Simulation summary

- thermal ALD of TiSi2 on Si/Ti-terminated C54-TiSi2(131) (axes a < b < c) from TiF4, then SiCl4, then H2, doses: 10 Pa for 2 s then 100 Pa for 10 s then 100 Pa for 10 s, with 5 s purges: a mean-field microkinetic model on RPBE//rev-vdW-DF2 (worse than guessing on published processes) (remark: this model missed its lab check; some by-products' volatility is assumed; etching; that may be false, as this functional puts deposition too far uphill) net Si growth per cycle at 400 °C -0.42 atoms/nm², net Ti growth per cycle at 400 °C -0.21 atoms/nm²